am-Al₂O₃ with a surface OH concentration of 7.2 per nm², C atom (bonded to 3 H and C) of intact adsorbed EtOH, adsorbed at an areal density of 0.90/nm² by HSE06 ΔSCF on r2SCAN+rVV10 geometries (remark: one small patch, and a learned potential made the glass; the surface is metastable, as it has a lower form) → C 1s BE (vs. E_vac of the adsorbate-free surface, one-point calibration to experiment) 290.71 eV
hydroxyl-covered monoclinic HfO₂(-111) with OH densities of 2.3 nm⁻² (terminal) and 2.3 nm⁻² (bridging), C atom (in C2H3O2; bonded to 2 O and C) of reacted acetic acid (split into C2H3O2 (on Hf) and H (on O)), adsorbed at an areal density of 0.76/nm² by r2SCAN ΔSCF on r2SCAN+rVV10 geometries (remark: its lab check passed, but had no case like this; other products may be lower; less sure, as electrons probably drifted into a level that the hole pulls down) → C 1s BE (vs. E_vac of the adsorbate-free surface, one-point calibration to experiment) 293.95 eV
α-cristobalite SiO2(101) with 4.9 single silanols per nm², C atom (in C6H18HfN3; bonded to 3 H and N; one of 2 alike) of the adsorbed product of the step O-Hf(NEtMe)3* + NH3 → O-Hf(NH2)(NEtMe)2* + HNEtMe (earlier: Hf(NEtMe)4 binds at O-H and loses NEtMe as HNEtMe), coverage 0.61 per nm² by HSE06 ΔSCF on r2SCAN+rVV10 geometries (remark: its lab check passed, but had no case like this; the product may have lower forms) → C 1s BE (vs. E_vac of the adsorbate-free surface, one-point calibration to experiment) 290.77 eV
dimerized Si(100) (2×1) fully covered by OH/H pairs, one per dimer, with the OH groups in line along one side of the row, C atom (in a molecule with no bond to the surface; bonded to H, O and 2 C) of intact adsorbed iPrOH, adsorbed at an areal density of 0.85/nm² by r2SCAN ΔSCF on r2SCAN+rVV10 geometries → C 1s BE (vs. E_vac of the adsorbate-free surface, one-point calibration to experiment) 290.94 eV
gaseous pentamethylcyclopentadiene (C5Me5H), C atom (bonded to 3 H and C; C-C 1.49 Å; the lower in binding energy of 2 such; one of 2 alike), isolated molecule by r2SCAN ΔSCF on r2SCAN+rVV10 geometries → C 1s binding energy (referenced to the vacuum level, calibrated to one measured line) 290.34 eV, C 1s chemical shift referenced to the carbon atom bonded to 4 H in the free CH₄ molecule -0.50 eV, C 1s XPS shift due to initial-state effects, relative to C with 4 bonded H neighbors in CH₄ vapor 0.31 eV, screening contribution to the C 1s binding energy shift with respect to C bound to 4 H atoms in gaseous CH₄ -0.81 eV
bare Cu(111), C atom (bonded to 2 H and 2 C; one of 2 alike) of intact adsorbed tricarbonyl(1,3-cyclohexadiene)ruthenium, coverage 1.14 per nm² by RPBE ΔSCF on r2SCAN+rVV10 geometries (remark: its lab check passed, but had no case like this; at best metastable, as a reacted form is lower; the hole is probably overscreened in this small cell; a charge-transfer final state, so the main line may lie higher) → binding energy Eb of the carbon 1s level with respect to the Fermi energy after calibration to one experimental line 285.33 eV
adsorbate-free Ru (0001) facet, C atom (in C4H9S; bonded to 2 H and 2 C; one of 2 alike) of reacted BuSH (split into C4H9S (on Ru) and H (on Ru)), adsorbed at an areal density of 0.99/nm² by RPBE ΔSCF on r2SCAN+rVV10 geometries (remark: its lab check passed, but had no case like this; other products may be lower) → binding energy Eb of the carbon 1s level with respect to the Fermi energy after calibration to one experimental line 284.50 eV
bare Pnma-NiSi(010) (shortest cell edge along b), C atom (in C2H5S; bonded to 3 H and C) of reacted EtSH (split into C2H5S (on Si) and H (on Si)), adsorbed at an areal density of 0.89/nm² by PBEsol ΔSCF on r2SCAN+rVV10 geometries (remark: its lab check passed, but had no case like this; the thin slab distorts; the surface is metastable, as it has a lower form; other products may be lower) → binding energy Eb of the carbon 1s level with respect to the Fermi energy after calibration to one experimental line 285.12 eV
bare Si₀.₅Ge₀.₅(100) in the p(2×2) buckled-dimer reconstruction, C atom (bonded to 2 O and C) of intact adsorbed acetic acid, adsorbed at an areal density of 0.82/nm² by r2SCAN ΔSCF on r2SCAN+rVV10 geometries (remark: one random arrangement of the alloy; less sure, as electrons probably drifted into a level that the hole pulls down) → C 1s BE (vs. E_vac of the adsorbate-free surface, one-point calibration to experiment) 293.50 eV
bare W(110), C atom (in C5H16NSi2; bonded to 3 H and Si; one of 5 alike) of reacted SiMe3(NHSiMe3) (split into C5H16NSi2 (on W) and CH3 (on W)), coverage 0.88 per nm² by RPBE ΔSCF on r2SCAN+rVV10 geometries (remark: its lab check passed, but had no case like this; other products may be lower) → binding energy Eb of the carbon 1s level with respect to the Fermi energy after calibration to one experimental line 283.91 eV
adsorbate-free Ir (111) facet, C atom (in C9H15Pt; bonded to H, 2 C and Pt; one of 2 alike) of the adsorbed product of the step Pt(MeCp)Me3 → C9H15Pt* + H* (Pt(MeCp)Me3 dissociates at a C-H bond of the ring's methyl), adsorbed at an areal density of 0.98/nm² by r2SCAN ΔSCF on r2SCAN+rVV10 geometries (remark: its lab check passed, but had no case like this; the product may have lower forms) → binding energy Eb of the carbon 1s level with respect to the Fermi energy after calibration to one experimental line 284.71 eV
gaseous carbon tetrachloride (CCl4), C atom (bonded to 4 Cl), free molecule by RPBE ΔSCF on r2SCAN+rVV10 geometries → C 1s binding energy (referenced to the vacuum level, calibrated to one measured line) 296.38 eV, C 1s chemical shift referenced to the carbon atom bonded to 4 H in the free CH₄ molecule 5.54 eV
CoSi₂(111) (bare, Si-Co-Si termination), C atom (in CH3; bonded to 3 H, and to Si of the surface) of reacted AlMe2(OiPr) (split into C4H10AlO (on Co and Si) and CH3 (on Si)), adsorbed at an areal density of 0.91/nm² by RPBE ΔSCF on r2SCAN+rVV10 geometries (remark: its lab check passed, but had no case like this; other products may be lower) → binding energy Eb of the carbon 1s level with respect to the Fermi energy after calibration to one experimental line 283.49 eV
gaseous (1,3-cyclohexadiene)(methylcyclopentadienyl)iridium (Ir(MeCp)(chd)), C atom (bonded to H, 2 C and Ir; C-C 1.44 to 1.52 Å, C-Ir 2.13 Å; one of 2 alike), free molecule by RPBE ΔSCF on r2SCAN+rVV10 geometries (remark: its lab check passed, but lacked some of these elements) → C 1s binding energy (referenced to the vacuum level, calibrated to one measured line) 289.43 eV, C 1s chemical shift referenced to the carbon atom bonded to 4 H in the free CH₄ molecule -1.41 eV
gaseous methanesulfonic acid (MeSO3H), C atom (bonded to 3 H and S), free molecule by RPBE ΔSCF on r2SCAN+rVV10 geometries → C 1s binding energy (referenced to the vacuum level, calibrated to one measured line) 292.01 eV, C 1s chemical shift referenced to the carbon atom bonded to 4 H in the free CH₄ molecule 1.17 eV